CsBr2F in P4/mmm, No. 123, +3% biaxial strain in the (001) plane by r2SCAN -> lattice constant a 4.399 Å, lattice constant c 7.292 Å, density 3.668 g/cm³, mean distance to the nearest neighbour 2.580 Å, shortest distance from F to its first shell of neighbours 2.458 Å, longest distance from F to its first shell of neighbours 2.458 Å
Y2C (yttrium hypocarbide) in R-3m, No. 166 by PBEsol -> density of states within about 0.2 eV of the Fermi level 0.932 states/eV per atom, mean Fermi velocity 2.285 10⁵ m/s, Drude plasma energy (mean over directions) 2.591 eV, Drude plasma energy (in the basal plane) 2.913 eV, Drude plasma energy (along c) 1.779 eV, resistivity times mean free path, ρλ (mean over directions) 17.45 10⁻¹⁶ Ω m²
NbRuPtTi in P4mm, No. 99 by LDA (remark: doubtful) -> density of states within about 0.2 eV of the Fermi level 0.468 states/eV per atom
TiWN in P3m1 by LDA -> volume 11.7 Å³ per atom
InBP2 in P3m1, No. 156 by PBEsol -> elastic Debye temperature 398.0 K
zinc-blende cadmium monosulfide, +4.5% biaxial strain in the (001) plane, other dimensions held by PET-OMAD-S (machine-learned potential) -> energy relative to the unstrained cell 35.96 meV/atom, mean in-plane stress, positive in tension 4.721 GPa
rock-salt barium monoselenide in Fm-3m, No. 225, +1% biaxial strain in the (001) plane by HSE06@PBE -> theoretical smallest direct gap 2.961 eV; vs experimental value: unstrained BaSe (NaCl type, Fm-3m): smallest direct gap = 3.66 eV (single crystal, 2 K, direct gap at X point)
CaPd in Pm-3m, No. 221, on the lattice of CaCd by PBE -> density of states within about 0.2 eV of the Fermi level 0.435 states/eV per atom, mean Fermi velocity 6.611 10⁵ m/s, shear modulus (Hill average) 10.91 GPa, Young's modulus (Hill average) 26.41 GPa, elastic constant C11 36.20 GPa, elastic constant C12 4.68 GPa
WMo2 in P-3m1, No. 164 by SevenNet-0 (machine-learned potential) -> volume 16.1 Å³ per atom
Ag in Fm-3m by r2SCAN -> electron-phonon coupling constant λ 0.140, electrons' mean free path at 300 K 49.32 nm; vs experimental value: electron–phonon coupling constant = 0.13 (recommended thermodynamic lambda)
InAlO3 in R3m, +1.2% biaxial strain in the (0001) plane by PBEsol -> strain normal to the (0001) plane -0.992 %
K2PdBr4 (dipotassium tetrabromopalladate) in P4/mmm, No. 123, +3% uniaxial strain along [001] by r2SCAN -> electron effective mass 0.80 electron masses
TaSiC2 in P-4m2, No. 115 by r2SCAN+SOC (remark: doubtful: it includes the strain energy of another functional's geometry) -> formation energy -0.08 eV per atom
Ca3SbCl3 in Pm-3m, No. 221 by SCAN -> volume 29.9 Å³ per atom
GaBPSb in P3m1, No. 156, +1.5% biaxial strain in the (0001) plane by PBEsol on HSE06 bands + SOC -> hole mobility at 300 K (mean over directions) 1657 cm²/(V s), hole mobility at 300 K (in the strained plane, on average) 2139 cm²/(V s), hole mobility at 300 K (normal to the strained plane) 693.6 cm²/(V s)
GaP (gallium monophosphide) in F-43m, No. 216, on the lattice of GaAs by HSE06@PBE -> theoretical band gap 1.66 eV; vs experimental value: unstrained GaP (F-43m): band gap = 2.24 eV (300 K)